Formula; Space group; System; Functional; Remark; Result; experimental value
NaLuTi2O6; Amm2; -; GGA-PBE; -; hole eff. mass (directional harmonic avg.) 1.553 m_0; -
MgZnSe2; P3m1; -; LDA (VWN); -; hole eff. mass (directional harmonic avg.) 0.307 m_0; -
CdZnSi2O6; R3; +4.5% biaxial strain parallel to (0001), zero out-of-plane strain; GLLB-SC; doubtful; hole eff. mass (directional harmonic avg.) 5.027 m_0; -
GeZrO4; P-4m2; -; GGA-PBE; doubtful; hole eff. mass (directional harmonic avg.) 1.636 m_0; -
YAlO3; R32; uniaxial strain ε = -1% along [0001]; GGA-PBEsol; doubtful; hole eff. mass (directional harmonic avg.) 1.686 m_0; -
LuScTa2O8; P2; -; GGA-PBE; doubtful; hole eff. mass (directional harmonic avg.) 2.232 m_0; -
monoclinic NaOH; -; ε_biax = -2% in the (001) plane; PBE+D4; doubtful; hole eff. mass (directional harmonic avg.) 1.345 m_0; -
LiNbO3-type NiTiO3; -; -; GGA-PBEsol; doubtful; hole eff. mass (directional harmonic avg.) 3.790 m_0; -
SiGe5N8; Cc; ε_biax = -2.4% in the (001) plane; r²SCAN; doubtful; hole eff. mass (directional harmonic avg.) 1.795 m_0; -
51R-SiC; R3m; ε_biax = +2% in the (0001) plane; GGA-PBEsol; -; "hole eff. mass (directional harmonic avg.) 0.519 m_0; energy relative to the unstrained structure 14.38 meV/atom; half-trace of the in-plane stress tensor (compression negative) 11.00 GPa"; unstrained SiC (α, hexagonal, P63mc): hole mass = 1 m_e
PbSbS2Br; C2/m; uniaxial strain ε = +1% along [100]; r2SCAN+rVV10; -; "hole eff. mass (directional harmonic avg.) 0.900 m_0; energy relative to the unstrained structure 0.344 meV/atom; tension-positive uniaxial stress 0.393 GPa"; -
InGa2AlO6; R3; -; GGA-PBE; doubtful; hole eff. mass (directional harmonic avg.) 1.500 m_0; -
In2GaAlO6; R3; -; GGA-PBEsol; -; hole eff. mass (directional harmonic avg.) 1.674 m_0; -
Ti2Pt2GeSi; R3m; +1.6% biaxial strain parallel to (0001), zero out-of-plane strain; GGA-PBE; -; "hole eff. mass (directional harmonic avg.) 0.691 m_0; energy relative to the unstrained structure 9.065 meV/atom; half-trace of the in-plane stress tensor (compression negative) 5.500 GPa"; -
HfGeO4; Pmn21; -; vdW-DF2; -; hole eff. mass (directional harmonic avg.) 3.342 m_0; -
Rb3Ca2Cl7; I4/mmm; ε_biax = -1% in the (110) plane; GGA-PBEsol; -; "hole eff. mass (directional harmonic avg.) 2.084 m_0; energy relative to the unstrained structure 0.853 meV/atom; half-trace of the in-plane stress tensor (compression negative) -0.364 GPa"; -